First-principles data

GaGe4In3O14 in #166 was studied in hybrid DFT (HSE06), where its calculated E_g equals 3.01 eV.

Within DFT (r2SCAN), AuCu2PdPt in #8 is found to have a density ρ of 14.58 g cm⁻³, a mean nearest-neighbour (NN) spacing of 2.627 Å, a unit-cell edge length a of 8.357 Å, a b-axis lattice constant of 3.925 Å, a unit cell dimension c of 5.841 Å and a lattice parameter β (conventional cell) of 131.9 °.

CdSn4Te5 in I4/mmm was studied in DFT (PBEsol), where its volume per atom equals 30.2 Å³/atom.

Within DFT-LDA, MgZrGa6 in P4/mmm is found to have a calculated E_g of 0.00 eV.

AlGa2In2N5 in #160 was studied in DFT (PBEsol) (remark: without LO-TO splitting), where its ω_max(Γ) equals 775 cm⁻¹.

Co8SnGe in C2/m was studied in DFT (r2SCAN), where its magnetization M equals 1.31 μ_B/atom.

HfN2OZr in #107 (under uniaxial strain of +1.5% in the [110] direction, other dimensions fixed) was studied in BEEF-vdW, where its strain energy E_s equals 3.277 meV per atom and its longitudinal stress in uniaxial tension (+) or compression (−) equals 4.132 GPa.

Within PET-MAD-S 1.6 (machine-learned potential), Cd7HgTe8 in #156 is found to have a polycrystalline shear modulus in the Voigt-Reuss-Hill approximation of 13.46 GPa, an E_Hill of 36.13 GPa, a C11 of 57.60 GPa, a C12 of 30.89 GPa, a C13 of 25.19 GPa and a C33 of 66.14 GPa.

As2In4NP in #8 (under uniaxial strain of +2% in the [001] direction) was studied in DFT (r2SCAN) (remark: without LO-TO splitting), where its ω_max(Γ) equals 450 cm⁻¹.

Hf2VIrO8 in Cmm2 (on the lattice of Hf2NbIrO8) was studied in hybrid DFT (HSE06), where its calculated min. direct gap equals 1.291 eV.

Sc2Si in #63 was studied in DFT-LDA, where its average DOS within approximately ±0.2 eV of the Fermi level equals 0.711 states/eV per atom.

Within MS-PBEl, Si2Ti2V in #127 is found to have an average DOS within approximately ±0.2 eV of the Fermi level of 0.509 states/eV per atom.

GaHgSe in #187 was studied in TPSS (remark: doubtful: it includes the strain energy of another functional's geometry), where its enthalpy of formation equals -0.30 eV per atom.

Al4BAs5 in R3m was studied in hybrid DFT (HSE06), where its calculated E_g equals 1.04 eV.

Within PET-OMat-S (machine-learned potential), AuGeY2 in #38 (remark: without LO-TO splitting) is found to have an ω_max(Γ) of 175 cm⁻¹.

AlBaIn in #139 was studied in vdW-DF3-opt2, where its volume per atom equals 31.0 Å³/atom.